Computed values

optB86b-vdW run on a bilayer of GaSe-type Ga2SeTe (Te-Ga-Ga-Se from the bottom) on ZrSe2 in AbC CbbC stacking, sites lettered from the bottom, anions in capitals, strained to a common lattice (remark: not checked against measurements; rough, as the gap is nearly or fully closed; sensitive to the choice of valence shells) finished: energy relative to AbC AccA stacking = 86.62 meV per unit cell, vdW gap d_vdW (atomic plane to atomic plane) = 3.817 Å